Calculated properties

Q: What does HSE06-D3(BJ)//r2SCAN+rVV10 give for the reaction Ga(CH3)3(g) + H* → Ga(CH3)2* + CH4(g) (exchange with a surface group; the molecule's C atom bonds to the surface group's H atom, and the rest of the molecule stays on the surface) at a surface N adatom on H-covered GaN(0001)-2×2 with N adatoms (1.05 nm² cell) (remark: not checked against measurements)?
A: The energy of reaction between isolated reactants and isolated products is -0.98 eV, the reaction energy excluding product desorption (separated reactants to adsorbed products) is -1.27 eV and the desorption energy of the gas-phase product is 0.29 eV.